Calculated properties

orthorhombic RaZnOSe (space group Cmcm) by hybrid DFT (HSE06) -> calculated smallest direct band-gap energy E_g,dir 2.68 eV